DFT results

1. Ag3O (space group #162): HSE06 hybrid DFT calculated band gap 0.00 eV
2. TaTlBr6 (space group #216): rev-vdW-DF2 ΔE_f -0.89 eV per atom
3. VF5 (vanadium pentafluoride) (space group #20): r²SCAN+U calculated band gap 3.45 eV
4. VLiF6 (space group #148): r²SCAN+U volume per atom 12.0 Å³ per atom
5. ordered RbI1.5Br1.5 (space group #26): r²SCAN+rVV10 ΔE_f -1.05 eV per atom
6. BeGd2O4 (space group #36): r2SCAN meta-GGA volume per atom 12.4 Å³ per atom
7. Hf3TiO8 (space group P1): r²SCANh magnetic moment per atom 0.00 μB/atom
8. MoCaSiN4 (space group #82): DFT (PBE) ΔE_f -0.78 eV per atom
9. AuScGe (space group #187): r2SCAN meta-GGA G-modulus 58 GPa, E 148 GPa
10. HfI3 (hafnium triiodide) (space group #189): HSE06 hybrid DFT calculated band gap 1.03 eV
11. AlLiRb2F6 (space group #225): PBE0 calculated minimum vertical gap between the valence and conduction bands 10.53 eV, density ρ 3.93 g/cm^3, energy above the convex hull of competing phases 25 meV per atom
12. Na3SO4Br (space group #160): DFT (PBE) magnetic moment per atom 0.00 μB/atom
13. Mn2NiO6 (space group #136): r²SCAN+U magnetic moment per atom 0.00 μB/atom
14. InZn2LiSe4 (space group #31): G0W0 with the Wannier-Mott model (from r²SCAN) (remark: with the Wannier-Mott model standing in for that equation) calculated optical band gap (G0W0-BSE) 2.82 eV
15. Pt4Se3Cl2 (space group #164): r²SCAN+rVV10 magnetic moment per atom 0.00 μB/atom
16. HgCu2S2 (space group #14): r2SCAN meta-GGA ΔE_f -0.12 eV per atom